{"compound": "hafnium at the coincidence interface joining Ru(0001) to β-Si3N4(0001)", "system": "solute on an Ru site 0.9 Å from the interface, one per 1.58 nm², 25:3 cell match, 30° rotation, Si3N4 strain 2.6% and 2.6%", "method": "DFT-r2SCAN", "remark": "not checked against measurements; an idealized interface, with no sites tried inside the Si3N4", "energy of the segregated solute minus that of the solute on a substitutional site in bulk Ru [eV]": -1.57}
{"compound": "clean Ta(110) surface", "system": "surface Ta atom (bonded to 2 H and 10 Ta, and to C and Si of the adsorbate; 0.2 Å above the adsorbate-free surface's top heavy atom) beside reacted SiHMe3 (split into C3H9Si (on Ta) and H (on Ta)), at a coverage of 0.81/nm²", "method": "r²SCAN+rVV10", "remark": "other products may be lower", "shortest Ta–H bond [Å]": 2.03, "length of the longest tantalum–hydrogen bond [Å]": 2.17, "shortest Ta-Ta bond distance [Å]": 2.82, "longest Ta–Ta bond length [Å]": 3.39, "d(Ta–C_ads) [Å]": 2.63, "d(Ta–Si_ads) [Å]": 2.78}
{"compound": "GaN(10-10) facet whose top Ga atoms each carry one OH and whose top N atoms each carry one H", "system": "etch step *Ga + *NH + HF(g) + HF(g) → *Ga-F + *NH-H + HF(g) (HF splitting its H-F bond over Ga and NH, with a second HF as the proton's relay), lateral cell size: 0.99 nm²", "method": "r²SCAN+rVV10", "theoretical band gap of the thin slab before the reaction step, including surface states [eV]": 2.88, "theoretical post-step slab gap (thin slab, incl. surface states, free of gaseous products) [eV]": 2.89}
{"compound": "Si2N2O", "space_group": "Cmc21", "system": "Ni on Si's site, charge 0, spin 2, about C1 symmetry, nucleus: Ni with 1 O at 1.77 Å and 3 N at 1.84 to 1.90 Å, part of the defect and with the most spin", "method": "r²SCAN on HSE06 geometries", "remark": "not checked against measurements", "⁶¹Ni quadrupole coupling constant [MHz]": -21.3}
{"compound": "MoH2Cp2 adsorbed on Mo(321) precovered with 1.8 (Cp) per nm²", "system": "periodic surface cell of 1.67 square nanometres", "method": "r²SCAN+rVV10//rev-vdW-DF2", "remark": "the same calculation in rev-vdW-DF2 missed its lab check on clean surfaces; an adsorbate's ring lies on the surface, and has nearly left its metal; an adsorbed state may be short-lived; it may split as it lands", "adsorbate binding energy (negative = attractive) [eV]": -3.80, "change in E_ads with respect to the pristine surface (positive = less strongly bound) [eV]": 1.26}
{"compound": "Ag", "space_group": "Fm-3m", "system": "C migration by the interstitial mechanism", "method": "PBEsol + harmonic transition-state theory on rescaled r²SCAN geometries and vibrations", "remark": "the same calculation in r2SCAN missed its lab check on diffusivities", "log10 diffusivity (m²/s, T = 100 °C)": -17.4, "log10 diffusivity (m²/s, T = 400 °C)": -12.0, "log10 diffusivity (m²/s, T = 800 °C)": -9.5, "activation energy for diffusion from the Arrhenius slope at 400 °C [eV]": 0.90, "base-10 logarithm of the Arrhenius prefactor for diffusion in m²/s at 400 °C": -5.3}
{"compound": "the first transition state in the aqueous cleavage of the Si-Si bond of SiH3-SiH3 (a cluster model of silicon) by F⁻", "system": "1 further explicit water, etchant at 1 mol/L, associative path; at this point: Si-F forms", "method": "B3LYP-D4/C-PCM", "Si(central)–Si(leaving) bond length [Å]": 2.342, "imaginary frequency (absolute value) [1/cm]": 65, "length of the forming Si–F bond [Å]": 2.153, "angle of the bond being formed to the leaving-group bond [deg]": 78}
{"compound": "Zn4SeS3", "space_group": "P-43m, no. 215", "system": "Mn-on-Zn substitution, ordered alloy, under the most favorable growth conditions for the defect, Δμ_Mn = -2.07 eV and Δμ_Zn = -1.65 eV relative to the elemental phases", "method": "r²SCAN with HSE06 band edges", "remark": "not converged with the cell's size; not checked against measurements", "defect formation energy ΔHD,q (q = +1, EF = EV) [eV]": 0.03}
{"compound": "amorphous In-Zn oxide (In:Zn = 5:1)", "system": "Zn atom (with a share of the trapped electrons; neighbours O at 1.94, 1.97 and 2.01 Å; nearest metal In at 2.88 Å; 4.53 Å from the defect) at interstitial H (charge -1; as a hydroxyl; nearest metals Zn at 2.5 Å, In at 2.7 Å, In at 2.9 Å, In at 2.9 Å and In at 3.1 Å)", "method": "HSE06 ΔSCF on r²SCAN geometries", "remark": "not checked against measurements; a learned potential made the glass; it may ionize in a larger cell; metals trap two of the electrons, and in HSE06 such forms are almost never as stable as charge +1; includes a lasting rearrangement of the glass; without the cell's charged background, about 0.2 eV higher per unit of positive charge", "Zn 2p core-level binding energy shift relative to the Zn average in the defect-free film [eV]": -0.30}
{"compound": "gaseous SiH3(nBu)", "system": "name: butylsilane", "method": "binary-encounter-Bethe (BEB) theory on G0W0 levels//ωB97X-D3(BJ)", "remark": "not checked against measurements", "electron-impact total ionization cross section (TICS) at 12 eV [Å²]": 0.131, "electron-impact total ionization cross section (TICS) at 15 eV [Å²]": 1.94, "electron-impact total ionization cross section (TICS) at 20 eV [Å²]": 5.86, "electron-impact total ionization cross section (TICS) at 30 eV [Å²]": 11.5, "electron-impact total ionization cross section (TICS) at 50 eV [Å²]": 15.6, "electron-impact total ionization cross section (TICS) at 70 eV [Å²]": 16.3}
{"compound": "Y/V co-substituted rutile TiO2 (1 Y and 1 V per 16 f.u., each replacing one Ti)", "system": "lowest-energy configuration found, zero stress, space group P1", "method": "r²SCAN+rVV10", "remark": "not checked against measurements; the rutile cell can't hold a distortion that may lower it", "largest O displacement magnitude u_max from ideal positions [Å]": 0.37}
{"compound": "B1 magnesium oxide", "system": "Sc-on-Mg substitution adjacent to an Al-on-Mg substitution, charge +1, spin 1/2, about C2v symmetry, nucleus: Sc with 6 O at 2.13 to 2.20 Å, part of the defect and with the most spin", "method": "DFT-HSE06", "spin density integrated over the atom's Voronoi cell [electrons]": 0.684, "s-orbital spin population in the atom's PAW sphere [electrons]": 0.011, "p-projected spin magnetization within the atom's PAW sphere [electrons]": 0.007, "d-projected spin magnetization within the atom's PAW sphere [electrons]": 0.674}
{"compound": "the gas-phase ligand exchange RuCl4 + Al(C2H5)3 → Ru(C2H5)Cl3 + Al(C2H5)2Cl", "method": "r²SCAN-D4//ωB97X-D3(BJ)", "remark": "not checked against measurements; a ground state's spin is unsure", "enthalpy change of the reaction at 298 K [kJ mol⁻¹]": -155.4}
{"compound": "surface reaction MoO2I_ads → MoO2_ads + I_ads on tetragonal MoSi2(110) terminated by both Mo and Si atoms", "method": "RPBE//rev-vdW-DF2", "remark": "this method puts whole depositions too far uphill", "reaction energy for separately adsorbed reactants and products [eV]": 0.13}
{"compound": "zinc-blende gallium phosphide", "system": "Sn at an interstitial site, at the global minimum of its migration energy profile", "method": "DFT-HSE06", "remark": "a rival form or path lies close; not checked against measurements", "lowest principal value of the elastic dipole tensor for q = +2, EF = E_VBM (positive = expansive) [eV]": 16.5, "middle eigenvalue of the elastic dipole tensor, charge state +2, EF at the valence band maximum (positive for lattice expansion) [eV]": 16.7, "P_max(q = +2, EF = E_VBM), largest eigenvalue of the elastic dipole tensor (positive = expansion) [eV]": 16.9}
{"compound": "A-type lanthanum oxide", "system": "H at an interstitial site adjacent to a vacant O site, charge +1, on the O site with 6 La at 2.73 Å, atom: O with 4 La at 2.31 to 2.45 Å, 5.1 Å from the defect", "method": "PBEsol ΔSCF on r²SCAN geometries", "remark": "such values missed their lab check; the H fills the vacancy", "O 1s core-level shift relative to the same site in the perfect crystal [eV]": 0.19, "O 1s core-level binding energy shift relative to the average over O sites in the perfect crystal [eV]": 0.32}
{"compound": "amorphous In-Ga-Zn oxide (In:Ga:Zn = 3:2:1)", "system": "O atom (bonded to 2 In and 1 Ga; 3.18 Å from the defect) at an O vacancy (charge 0; the missing O was bonded to 1 In, 1 Ga and 1 Zn; nearest metals Zn at 2.1 Å, In at 2.3 Å, Ga at 2.5 Å, Ga at 2.6 Å and Zn at 3.2 Å)", "method": "LAK on r²SCAN geometries", "remark": "such values missed their lab check; a learned potential made the glass", "¹⁷O NMR quadrupolar coupling parameter C_Q [MHz]": -4.01}
{"compound": "α-cristobalite SiO2(101) with 4.9 single silanols per nm²", "system": "reaction O-La(iPrCp)2* + H2O + H2O → O-La(iPrCp)(OH)* + iPrCpH + H2O (co-reactant's ligand exchange; following O-H* + La(iPrCp)3 → O-La(iPrCp)2* + iPrCpH; the grafted La is bonded to two O and two OH of the surface), 1.63 nm² cell", "method": "rev-vdW-DF2//r²SCAN+rVV10", "remark": "not checked against measurements", "Eco-ads (both molecules, before reaction), negative if bound [eV]": -1.62, "ΔE_rxn (separated reactants → separated products) [eV]": 0.36, "energy of reaction ΔEr at the most favourable site studied (reactants and products both separated) [eV]": 0.32, "reaction energy ΔE from non-interacting reactants to adsorbed products, desorption not included [eV]": -1.01, "desorption energy of both products into the gas phase [eV]": 1.37}
{"compound": "cyclo[CCHCHCHCHCH]* → CHCHCHCHCHC* on Co(0001)", "method": "optB88-vdW//rev-vdW-DF2", "remark": "the same calculation in rev-vdW-DF2 missed its lab check", "activation barrier relative to the adsorbed reactant [eV]": 0.74}
{"compound": "Si-O bond cleavage in Si(OH)3-OH by HF in aqueous solution", "system": "4 extra explicit H2O, [etchant] = 1 M, associative pathway", "method": "ωB97M-V/SMD//B3LYP-D4", "remark": "this method missed its lab check", "largest free energy barrier at 25 °C measured from the reactants or any preceding minimum [kJ mol⁻¹]": 60.4, "log10 of the Eyring rate constant per bond (s⁻¹) at 25 °C and 1 M etchant": 2.2, "log10 of the dilute-limit bimolecular TST rate constant per bond in M⁻¹ s⁻¹ at 25 °C": 2.2}
{"compound": "a-InGaZnO (In:Ga:Zn = 10:1:1)", "system": "In atom (bonded to 5 O at 2.06 to 2.28 Å), quenched structure 6, no defects", "method": "r²SCAN with semicore states", "remark": "such values missed their lab check, which had only other elements; a learned potential made the glass", "QCC C_Q for In-115 [MHz]": 202}
{"compound": "a-InGaO (In:Ga = 1:2)", "system": "Ga atom (bonded to 4 O at 1.79 to 1.90 Å), quenched structure 6, no defects", "method": "r²SCAN with semicore states", "remark": "such values missed their lab check; a learned potential made the glass; the sign means little, as η is near 1", "nuclear quadrupole coupling constant C_Q of ⁷¹Ga [MHz]": -30.2}
{"compound": "the reaction HCOOH* → HCOO* + H* on Rh(111) precovered with 1.9 (MeCp) per nm²", "system": "1.57 nm² cell", "method": "harmonic transition-state theory on RPBE//rev-vdW-DF2", "log10 of the reverse rate coefficient in s⁻¹ per surface site at 300 °C, for unit coverages of the reacting species": 7.2}
{"compound": "a shorted capacitor of wurtzite AlN (0001) between Ni(001) electrodes", "system": "8 cation planes thick, fcc Ni strained to fit the film, abrupt single-domain model", "method": "HSE06 band edges on the r²SCAN+rVV10 line-up", "remark": "this method missed its lab check; the electrode is strained by up to 5.8%", "n-type Schottky barrier with polarisation pointing away from the interface [eV]": 3.07, "Φn (P pointing toward the interface) [eV]": 3.18, "hole injection barrier at the electrode from which the polarization points away [eV]": 2.60, "depth of the valence-band maximum below the electrode Fermi level (P toward the interface) [eV]": 2.49}
{"compound": "a-InGaZnO (In:Ga:Zn = 2:3:1)", "system": "O atom (bonded to 1 In, 1 Ga and 2 Zn; 3.75 Å from the defect) at interstitial H (charge -1; as H on metal; nearest metals Zn at 1.6 Å, Zn at 1.8 Å, In at 2.6 Å, Ga at 3.1 Å and Ga at 3.4 Å)", "method": "DFT-r2SCAN", "remark": "not checked against measurements; a learned potential made the glass; usually not the lowest form at this charge; includes a lasting rearrangement of the glass; without the cell's charged background, about 0.2 eV higher per unit of positive charge; with the core hole its sign may differ", "ΔEB(O 1s, initial state) with respect to the pristine-film O average [eV]": -0.14, "initial-state O 1s core-level shift (CLS) from the same atom's binding energy in the pristine structure [eV]": -0.14}
{"compound": "a Si vacancy with added H near the interface of SiO2 on the polar faces of 4H-SiC", "system": "0.7 Å into the 4H-SiC from interface 1, the Si face, (0001), of 4H-SiC against SiO2", "method": "DFT-r2SCAN", "remark": "one site in one model; the defect moves or rebonds away from this site; includes a wider rearrangement of the stack; a broken-symmetry spin state; not checked against measurements", "binding energy (positive if bound) relative to interstitial H 7.0 Å into the 4H-SiC, Fermi level at mid-gap of 4H-SiC [eV]": 3.15}
{"compound": "a-InGaZnO (In:Ga:Zn = 2:1:3)", "system": "In atom (bonded to 6 O; 3.91 Å from the defect) at interstitial H (charge -1; as H on metal; nearest metals Zn at 1.6 Å, In at 1.9 Å, In at 3.1 Å, In at 3.3 Å and Zn at 3.5 Å)", "method": "DFT-r2SCAN", "remark": "such values missed their lab check, which had only other elements; a learned potential made the glass; usually not the lowest form at this charge; the sign means little, as η is near 1", "QCC C_Q for In-115 [MHz]": -189, "EFG asymmetry parameter η": 0.96}
{"compound": "gas-phase reaction SiH2FN(CH3)2 + HF → SiHF2N(CH3)2 + H2", "method": "CCSD(T)//ωB97X-D3(BJ)", "remark": "the same calculation in ωB97M-V missed its lab check on activation energies", "enthalpy of activation at 298 K (singlet pathway, from separated reactants) [kJ mol⁻¹]": 110.1}
{"compound": "MgZn7Se8", "space_group": "F-43m, no. 216", "system": "As-on-Zn substitution, ordered alloy, Wyckoff position 4b, coordinated by 4 Se at an average distance of 2.47 Å", "method": "DFT-r2SCAN", "arsenic Bader net charge at a total defect charge of +2 [e]": 0.65, "arsenic Bader net charge at a total defect charge of +1 [e]": 0.65, "arsenic Bader net charge at a total defect charge of 0 [e]": 0.43, "arsenic Bader net charge at a total defect charge of -1 [e]": 0.19}
{"compound": "wurtzite aluminum nitride", "system": "vacant N site adjacent to a Ca-on-Al substitution, charge -1, spin 1/2, about C1 symmetry, nucleus: Al with 3 N at 1.88 to 1.94 Å, 3.17 Å from the atom with the most spin", "method": "DFT-HSE06", "remark": "the isotropic part lacks core polarization", "smallest-magnitude principal component of A(²⁷Al) [MHz]": 104, "principal ²⁷Al hyperfine coupling of second-largest magnitude [MHz]": 109, "aluminum-27 A-tensor principal value with the largest magnitude [MHz]": 141}
{"compound": "a-InGaO (In:Ga = 1:1)", "system": "O atom (bonded to 2 In and 1 Ga; 3.03 Å from the defect) at an O vacancy holding one H (charge +1; as H on metal; the missing O was bonded to 2 In and 2 Ga; nearest metals Ga at 2.1 Å, In at 2.2 Å, Ga at 2.4 Å, In at 2.9 Å and In at 3.4 Å)", "method": "DFT-r2SCAN", "remark": "not checked against measurements; a learned potential made the glass; the structure isn't a minimum in HSE06; without the cell's charged background, about 0.2 eV higher per unit of positive charge; with the core hole its sign may differ", "ΔEB(O 1s, initial state) with respect to the pristine-film O average [eV]": -0.01, "initial-state O 1s core-level shift (CLS) from the same atom's binding energy in the pristine structure [eV]": 0.06}
{"compound": "the (31-44) twin boundary in hcp Ti", "method": "LDA + Landauer transport", "remark": "the same calculation in r2SCAN missed its lab check; its magnetic state is unsure", "specific resistance [fΩ m²]": 2.25, "⟨R⟩, average electron reflection probability [%]": 59.5, "specific Landauer conductance (per unit area) [×10¹⁵ S/m²]": 0.2642}